initially clean TiN(100) in which N is replaced by 3 F, 8.4 per square nanometre, recoil ejection of F from the surface, 0.71 nm² slab at 0 K, outermost F launched along the outward normal, 1 bond to substrate Ti; r2SCAN+rVV10 on r2SCAN geometries (remark: not checked against measurements); energy required to fully detach neutral F without re-optimisation of any atomic positions 6.33 eV
rutile TiO2 with 1 Be for Ti and 2 Sb for Ti in 16 formula units, lowest arrangement found, stress-free, space group P1, the ideal rutile cell's axes a ≤ b, single domain at 0 K and fixed strain; DFT-PBEsol (remark: the same calculation in r2SCAN+rVV10 missed its lab check; the rutile cell is partly reconstructed; the rutile cell can't hold a distortion that may lower it; the cell is polar, so this may be a frozen ferroelectric's response; undoped rutile TiO2 comes out much too soft); Tr(ε_static)/3 135; static relative permittivity along the a axis 92.4; static dielectric tensor component εbb 100; static εr along c 212
the reaction C2H6* → C2H5* + H* on Al-terminated D023-ZrAl3(110); rev-vdW-DF2; TS C···H distance (bond cleavage) 1.56 Å; modulus of the imaginary harmonic frequency of the transition structure on a rigid slab 1228 cm⁻¹; Bader charge on the adsorbate in the transition state (net) -0.88 e; zero-point energy correction to the forward activation energy -0.17 eV
H2(ad) → 2 H(ad) on the hfac-precovered Ir(211) surface, 2.2 hfac per nm², 1.82 nm² cell, hfac: hexafluoroacetylacetonate; rev-vdW-DF2 (remark: this method missed its lab check on clean surfaces' barriers; it may split as it lands; the saddle is mainly another motion than the bond's breaking); activation energy (Ea) relative to the adsorbed reactant state 0.06 eV